## amorphous mixed oxide of indium, gallium and zinc in the atomic proportions 4:1:1, O atom (neighbours In at 2.09 Å (which has 4 O), In at 2.14 Å (5 O), In at 2.19 Å (5 O), In at 2.29 Å (6 O); 2.28 Å from the defect) at an O vacancy (charge +2; the missing O was bonded to 4 In; nearest metals In at 2.2 Å, In at 2.4 Å, In at 2.5 Å, In at 2.7 Å and In at 3.6 Å)
r2SCAN results
remark: not checked against measurements; a learned potential made the glass; without the cell's charged background, about 0.2 eV higher per unit of positive charge; with the core hole its sign may differ
initial-state O 1s binding-energy shift (relative to its element's mean in the defect-free film): 1.06 eV
initial-state O 1s binding-energy shift (relative to the same atom without the defect): 0.92 eV